{"formula": "Co3RhN", "sg": "Pm-3m", "xc": "DFT (r2SCAN)", "density ρ [g cm⁻³]": 9.16, "atomization energy per atom [eV/atom]": 4.82, "electronic DOS g(E_F) [per eV per atom]": 0.952}
{"formula": "Cs2KLaF6", "sg": "Fm-3m", "xc": "DFT (PBE)", "E_form [eV/atom]": -3.3}
{"formula": "Mn2BS4", "sg": "Fd-3m", "xc": "DFT (PBE)", "magnetic moment [μ_B/atom]": 0.6}
{"formula": "Mo3SeS3", "sg": "R-3", "xc": "DFT (r2SCAN)", "E_form [eV/atom]": -0.8}
{"formula": "AgAlI4", "sg": "I-4", "xc": "DFT (PBE)", "E_form [eV/atom]": -0.6}
{"formula": "Gd2Au2Sn", "sg": "P42/mnm", "xc": "DFT (r2SCAN)", "remark": "the magnetic order is undecided", "magnetic moment [μ_B/atom]": 0.0}
{"formula": "MnF3", "sg": "C2221", "case": "start: HSE06", "xc": "DFT (HSE06)", "HSE06 starting-point band gap for G0W0 [eV]": 2.37}
{"formula": "Lu7P3S6", "sg": "P-31m", "xc": "DFT (r2SCAN)", "density ρ [g cm⁻³]": 6.84, "E_compound − E_competing phases [meV per atom]": 13, "atomization energy per atom [eV/atom]": 5.75}
{"formula": "IrSi5As3", "sg": "P1", "xc": "DFT-LDA", "density ρ [g cm⁻³]": 5.66}
{"formula": "Sc4Co7Ge6", "sg": "Im-3m", "xc": "DFT (r2SCAN)", "density ρ [g cm⁻³]": 7.19, "electronic DOS g(E_F) [per eV per atom]": 0.21}
{"formula": "Cu2ZnGeTe4", "sg": "Pmn21", "xc": "hybrid DFT (HSE06)", "theoretical band gap [eV]": 0.6}
{"formula": "TbHoAl4", "sg": "F-43m", "xc": "DFT (r2SCAN)", "E_form [eV/atom]": -0.6}
{"formula": "SiOSeCl6", "sg": "P-1", "xc": "r²SCAN+D4", "theoretical direct gap E_g^dir [eV]": 3.12}
{"formula": "Li3MnCr2O6", "sg": "P-1", "xc": "r²SCAN+U", "magnetic moment [μ_B/atom]": 0.0}
{"formula": "Li2MnCl4", "sg": "C2/m", "xc": "r²SCAN+rVV10", "magnetic moment [μ_B/atom]": 0.0}
{"formula": "wurtzite CdSe", "sg": "P63mc", "case": "gap: G0W0, wavelength: 589, thickness: 500", "xc": "an independent-particle absorption spectrum (r²SCAN+rVV10, shifted to G0W0's gap)", "theoretical absorption onset relative to the band gap [eV]": 0.03, "n(589 nm)": 2.68, "refractive-index anisotropy at 589 nm": 0.033, "experiment": "refractive index 2.45, size of the birefringence 0.019 (wurtzite, single crystal)"}